Simulation summary

Compound  Space group  System  Functional  Remark  Result
tetragonal SiTa2  I4/mcm  Si self-interstitial  r²SCAN  not checked against measurements; a lower path may exist  migration volume (in the basal plane) 4.0 Å³; Vineyard attempt frequency (in the basal plane) 170 THz; magnitude of the saddle's imaginary frequency (in the basal plane) 2.3 THz
cubic AlOs  Pm-3m  Os_Al–V_Al defect complex  r²SCAN  not checked against measurements; its lowest form is Os vacancy plus 2 × Os on Al's site; a lower path may exist; uses lower magnetic states in which it wasn't relaxed  migration volume 1.6 Å³; Vineyard attempt frequency 37 THz; magnitude of the saddle's imaginary frequency 2.5 THz
tetragonal Al4Ca  I4/mmm  Ca_Al–V_Al defect complex  r²SCAN  not checked against measurements  migration volume (in the basal plane) 13.8 Å³; Vineyard attempt frequency (in the basal plane) 0.79 THz; magnitude of the saddle's imaginary frequency (in the basal plane) 1.9 THz
tetragonal AlRe2  I4/mmm  Al self-interstitial  r²SCAN  not checked against measurements; a lower path may exist  migration volume (along c) -1.0 Å³; Vineyard attempt frequency (along c) 3.5 THz; magnitude of the saddle's imaginary frequency (along c) 2.5 THz
orthorhombic HfSi  Pnma  vacant Si site  r²SCAN  not checked against measurements  migration volume (along c) 11.0 Å³; Vineyard attempt frequency (along c) 9.3 THz; magnitude of the saddle's imaginary frequency (along c) 4.1 THz
tetragonal Al2Cu  I4/mcm  Cu self-interstitial  r²SCAN  not checked against measurements  migration volume (in the basal plane) 3.3 Å³; Vineyard attempt frequency (in the basal plane) 26 THz; magnitude of the saddle's imaginary frequency (in the basal plane) 3.3 THz
monoclinic AlCu  C2/m  Cu self-interstitial, cell with β = 125°  r²SCAN  not checked against measurements; the path runs obliquely to this direction  migration volume (along c) 5.3 Å³; Vineyard attempt frequency (along c) 4.4 THz; magnitude of the saddle's imaginary frequency (along c) 2.3 THz
Os2Al3  I4/mmm  interstitial Al  r²SCAN  not checked against measurements; a lower path may exist; uses lower magnetic states in which it wasn't relaxed  migration volume (along c) 1.6 Å³; Vineyard attempt frequency (along c) 1.2 THz; magnitude of the saddle's imaginary frequency (along c) 3.4 THz
trigonal Al3Ni2  P-3m1  vacant Al site  r²SCAN  not checked against measurements  migration volume (in the basal plane) 2.3 Å³; Vineyard attempt frequency (in the basal plane) 14 THz; magnitude of the saddle's imaginary frequency (in the basal plane) 4.2 THz
Pd2Si  P-62m  Pd vacancy  r²SCAN  not checked against measurements; the crystal distorts easily, so it may depend on the cell  migration volume (in the basal plane) 6.3 Å³; magnitude of the saddle's imaginary frequency (in the basal plane) 1.7 THz
orthorhombic Ni2Si  Pnma  Ni_Si–V_Si defect complex  r²SCAN  not checked against measurements; a lower path may exist; uses lower magnetic states in which it wasn't relaxed  migration volume (along c) 7.1 Å³; Vineyard attempt frequency (along c) 5.7 THz; magnitude of the saddle's imaginary frequency (along c) 5.6 THz
orthorhombic RhSi  Pnma  Rh self-interstitial  r²SCAN  not checked against measurements; a lower path may exist  migration volume (along c) 3.2 Å³; Vineyard attempt frequency (along c) 59 THz; magnitude of the saddle's imaginary frequency (along c) 2.6 THz
TiSi  Pnma  Ti on Si's site paired with one Si vacancy  r²SCAN  not checked against measurements; uses lower magnetic states in which it wasn't relaxed  migration volume (along b) 3.5 Å³; Vineyard attempt frequency (along b) 4.5 THz; magnitude of the saddle's imaginary frequency (along b) 4.9 THz
CaSi  Cmcm  interstitial Ca  r²SCAN  not checked against measurements; a lower path may exist; uses lower magnetic states in which it wasn't relaxed  migration volume (along b) 16.7 Å³; Vineyard attempt frequency (along b) 6.6 THz; magnitude of the saddle's imaginary frequency (along b) 1.6 THz
tetragonal Pt2Si  I4/mmm  Si_Pt–V_Pt defect complex  r²SCAN  not checked against measurements; a lower path may exist  migration volume (along c) 5.0 Å³; Vineyard attempt frequency (along c) 2.0 THz; magnitude of the saddle's imaginary frequency (along c) 1.8 THz
tetragonal Mo5Si3  I4/mcm  Mo_Si–V_Si defect complex  r²SCAN  not checked against measurements; a lower path may exist  migration volume (in the basal plane) 5.0 Å³; Vineyard attempt frequency (in the basal plane) 86 THz; magnitude of the saddle's imaginary frequency (in the basal plane) 2.7 THz
cubic Al3Zr  Pm-3m  Al self-interstitial  r²SCAN  not checked against measurements  migration volume -0.5 Å³; Vineyard attempt frequency 4.0 THz; magnitude of the saddle's imaginary frequency 0.6 THz
Cu3Al  Pmmn  Cu vacancy, with the a axis shorter than b  r²SCAN  not checked against measurements  migration volume (along b) 2.2 Å³; Vineyard attempt frequency (along b) 7.4 THz; magnitude of the saddle's imaginary frequency (along b) 2.6 THz
orthorhombic Al3Ni  Pnma  vacant Ni site  r²SCAN  not checked against measurements; a lower path may exist  migration volume (along c) 7.2 Å³; Vineyard attempt frequency (along c) 68 THz; magnitude of the saddle's imaginary frequency (along c) 3.2 THz
orthorhombic PdSi  Pnma  Si_Pd–V_Pd defect complex  r²SCAN  not checked against measurements; a lower path may exist  migration volume (along b) 6.9 Å³; Vineyard attempt frequency (along b) 1.1 THz; magnitude of the saddle's imaginary frequency (along b) 2.1 THz
orthorhombic Al3Ni5  Cmmm  vacant Al site, with the a axis shorter than b  r²SCAN  not checked against measurements  migration volume (along c) 1.3 Å³; Vineyard attempt frequency (along c) 31 THz; magnitude of the saddle's imaginary frequency (along c) 2.5 THz
hexagonal Al5W  P6322  W self-interstitial  r²SCAN  not checked against measurements; its lowest form is W on Al's site plus Al interstitial; a lower path may exist; may depend on the cell's size  migration volume (in the basal plane) 2.0 Å³; Vineyard attempt frequency (in the basal plane) 22 THz; magnitude of the saddle's imaginary frequency (in the basal plane) 0.9 THz
cubic Al3Sc  Pm-3m  Sc self-interstitial  r²SCAN  not checked against measurements; its lowest form is Sc on Al's site plus Al interstitial  migration volume 0.3 Å³; Vineyard attempt frequency 16 THz; magnitude of the saddle's imaginary frequency 2.1 THz
trigonal Al3Cu2  P-3m1  paired Cu and Al vacancies  r²SCAN  not checked against measurements; its lowest form is 2 × Cu vacancy plus Cu on Al's site; a lower path may exist  migration volume (along c) 5.7 Å³; Vineyard attempt frequency (along c) 0.79 THz; magnitude of the saddle's imaginary frequency (along c) 2.4 THz